{"formula": "Ru growth on Ru(0001) by thermal ALD, half-cycle A: Ru(CH2CHCHCH2)(CO)3, half-cycle B: O2", "case": "doses: 10 Pa for 2 s then 100 Pa for 10 s, with 5 s purges", "xc": "a mean-field microkinetic model on r2SCAN+rVV10//rev-vdW-DF2 (worse than guessing on published processes)", "remark": "this model missed its lab check; the precursor already loosens a ligand as it lands; the model has no sink for the precursor's carbon, so any that stays limits growth", "lower bound of the atomic layer deposition temperature window, scanned over 50–400 °C [°C]": 125}
{"formula": "thermal ALD of RhAl on Al/Rh-terminated RhAl(110) from Rh(CH2CHCH2)3, then AlI3, then H2", "case": "doses: 10 Pa for 2 s then 100 Pa for 10 s then 100 Pa for 10 s, with 5 s purges", "xc": "a mean-field microkinetic model on rev-vdW-DF2 (worse than guessing on published processes)", "remark": "this model missed its lab check; the model has no sink for the precursor's carbon, so any that stays limits growth; rests on which adsorbates are assumed to crowd each other; the precursor may go on decomposing, so the real window may end far lower; the film may be impure; by-products leave only because the model's crowding weakens their binding", "lower bound of the atomic layer deposition temperature window, scanned over 50–400 °C [°C]": 175}
{"formula": "AB-type thermal ALD process (A = CpRh(CO)2, B = SiH2Cl2) for RhSi on Si-terminated RhSi(011) in the MnP structure (lattice constants b < a < c)", "case": "doses: 10 Pa for 2 s then 100 Pa for 10 s, with 5 s purges", "xc": "a mean-field microkinetic model on optB88-vdW//rev-vdW-DF2 (worse than guessing on published processes)", "remark": "this model missed its lab check; the model has no sink for the precursor's carbon, so any that stays limits growth; some by-products' volatility is assumed", "lower bound of the atomic layer deposition temperature window, scanned over 50–400 °C [°C]": 400}
{"formula": "thermal ALD of Ir on Ir(111) using sequential pulses of Ir(acac)3, NH3 and H2", "case": "doses: 10 Pa for 2 s then 100 Pa for 10 s then 100 Pa for 10 s, with 5 s purges, acac: acetylacetonate", "xc": "a mean-field microkinetic model on r2SCAN+rVV10//rev-vdW-DF2 (worse than guessing on published processes)", "remark": "this model missed its lab check; the model has no sink for the precursor's carbon, so any that stays limits growth", "lower bound of the atomic layer deposition temperature window, scanned over 50–400 °C [°C]": 225}
{"formula": "thermal ALD of rhodium on Rh(211) with Rh(CH2CHCH2)3 as the precursor, followed by O3 and then H2", "case": "doses: 10 Pa for 2 s then 100 Pa for 10 s then 100 Pa for 10 s, with 5 s purges", "xc": "a mean-field microkinetic model on RPBE//rev-vdW-DF2 (worse than guessing on published processes)", "remark": "this model missed its lab check; every site acts as a step edge in the model; the precursor already loosens a ligand as it lands; the model has no sink for the precursor's carbon, so any that stays limits growth; near this end, the cycles swing, perhaps falsely, and their mean is taken", "lower bound of the atomic layer deposition temperature window, scanned over 50–400 °C [°C]": 150}
{"formula": "thermal ALD of IrAl on Al/Ir-terminated IrAl(110) from Ir(C2H4)2Cp, then AlI3, then H2", "case": "doses: 10 Pa for 2 s then 100 Pa for 10 s then 100 Pa for 10 s, with 5 s purges", "xc": "a mean-field microkinetic model on optB88-vdW//rev-vdW-DF2 (worse than guessing on published processes)", "remark": "this model missed its lab check; the model has no sink for the precursor's carbon, so any that stays limits growth", "lower bound of the atomic layer deposition temperature window, scanned over 50–400 °C [°C]": 125}
{"formula": "thermal ALD of Mo on Mo(321) from Mo((CH3)3CN)2(N(CH3)2)2, then HCOOH", "case": "doses: 10 Pa for 2 s then 100 Pa for 10 s, with 5 s purges", "xc": "a mean-field microkinetic model on r2SCAN+rVV10//rev-vdW-DF2 (worse than guessing on published processes)", "remark": "this model missed its lab check; every site acts as a step edge in the model; the model has no sink for the precursor's carbon, so any that stays limits growth; saturation is unsure, as dense layers rebuild the surface", "lower bound of the atomic layer deposition temperature window, scanned over 50–400 °C [°C]": 400}
{"formula": "thermal ALD cycle [CuCl]3/purge/N2H4/purge for Cu growth on Cu(111)", "case": "doses: 10 Pa for 2 s then 100 Pa for 10 s, with 5 s purges", "xc": "a mean-field microkinetic model on rev-vdW-DF2 (worse than guessing on published processes)", "remark": "this model missed its lab check; growth may be false or begin too cold, as the functionals may put it too far downhill", "lower bound of the atomic layer deposition temperature window, scanned over 50–400 °C [°C]": 225, "ALD window upper limit (scan range 50–400 °C) [°C]": 400}
{"formula": "thermal ALD of WSi2 on Si-terminated tetragonal WSi2(112) from WBr5, then SiH3Cl", "case": "doses: 10 Pa for 2 s then 100 Pa for 10 s, with 5 s purges", "xc": "a mean-field microkinetic model on rev-vdW-DF2 (worse than guessing on published processes)", "remark": "this model missed its lab check; growth from the precursor alone may be false; some by-products' volatility is assumed; whether it grows is reversed if a metal atom can join or leave the film with one halogen; saturation is unsure, as dense layers rebuild the surface; rests on which adsorbates are assumed to crowd each other; by-products leave only because the model's crowding weakens their binding; a dose's limit may be the assumed depth at some temperatures", "lower bound of the atomic layer deposition temperature window, scanned over 50–400 °C [°C]": 375, "ALD window upper limit (scan range 50–400 °C) [°C]": 400}
{"formula": "thermal ALD of Co on Co(0001) from Co(CO)3(NO), then H2O", "case": "doses: 10 Pa for 2 s then 100 Pa for 10 s, with 5 s purges", "xc": "a mean-field microkinetic model on RPBE//rev-vdW-DF2 (worse than guessing on published processes)", "remark": "this model missed its lab check; the model has no sink for the precursor's carbon, so any that stays limits growth", "lower bound of the atomic layer deposition temperature window, scanned over 50–400 °C [°C]": 225}
{"formula": "thermal ALD of TiSi2 on Si-terminated C54 TiSi2(111) using TiBr4 followed by SiH3Cl", "case": "doses: 10 Pa for 2 s then 100 Pa for 10 s, with 5 s purges", "xc": "a mean-field microkinetic model on optB88-vdW//rev-vdW-DF2 (worse than guessing on published processes)", "remark": "this model missed its lab check; depends on steps whose barriers are unknown; some by-products' volatility is assumed; saturation is unsure, as dense layers rebuild the surface", "lower bound of the atomic layer deposition temperature window, scanned over 50–400 °C [°C]": 250, "ALD window upper limit (scan range 50–400 °C) [°C]": 400}
{"formula": "thermal ALD of MoSi2 on Si-terminated tetragonal MoSi2(112) from MoI4, then SiH4, then H2", "case": "doses: 10 Pa for 2 s then 100 Pa for 10 s then 100 Pa for 10 s, with 5 s purges", "xc": "a mean-field microkinetic model on rev-vdW-DF2 (worse than guessing on published processes)", "remark": "this model missed its lab check; growth from the precursor alone may be false; saturation is unsure, as dense layers rebuild the surface; rests on which adsorbates are assumed to crowd each other; the precursor may go on decomposing, so the real window may end far lower; the film may be impure; a dose's limit may be the assumed depth at some temperatures", "lower bound of the atomic layer deposition temperature window, scanned over 50–400 °C [°C]": 275, "ALD window upper limit (scan range 50–400 °C) [°C]": 375}
{"formula": "thermal ALD of TaSi2 on Si-terminated TaSi2(10-12) from TaCl5, then SiH3N(CH3)2", "case": "doses: 10 Pa for 2 s then 100 Pa for 10 s, with 5 s purges", "xc": "a mean-field microkinetic model on r2SCAN+rVV10//rev-vdW-DF2 (worse than guessing on published processes)", "remark": "this model missed its lab check; some by-products' volatility is assumed; saturation is unsure, as dense layers rebuild the surface", "lower bound of the atomic layer deposition temperature window, scanned over 50–400 °C [°C]": 325, "ALD window upper limit (scan range 50–400 °C) [°C]": 325}
{"formula": "thermal ALD cycle Ta(CH3)3Cl2 → purge → AlH(CH3)2 → purge for Al3Ta on the Al-terminated (110) surface of Al3Ta", "case": "doses: 10 Pa for 2 s then 100 Pa for 10 s, with 5 s purges", "xc": "a mean-field microkinetic model on optB88-vdW//rev-vdW-DF2 (worse than guessing on published processes)", "remark": "this model missed its lab check; growth from the precursor alone may be false; the model has no sink for the precursor's carbon, so any that stays limits growth; saturation is unsure, as dense layers rebuild the surface; a dose's limit may be the assumed depth at some temperatures", "lower bound of the atomic layer deposition temperature window, scanned over 50–400 °C [°C]": 225}
{"formula": "thermal ALD, film: Al3Ti, starting surface: Al3Ti(110), Al-terminated, pulse sequence: TiF4, Al(CH3)2Cl, H2", "case": "doses: 10 Pa for 2 s then 100 Pa for 10 s then 100 Pa for 10 s, with 5 s purges", "xc": "a mean-field microkinetic model on r2SCAN+rVV10//rev-vdW-DF2 (worse than guessing on published processes)", "remark": "this model missed its lab check; saturation is unsure, as dense layers rebuild the surface", "lower bound of the atomic layer deposition temperature window, scanned over 50–400 °C [°C]": 175, "ALD window upper limit (scan range 50–400 °C) [°C]": 175}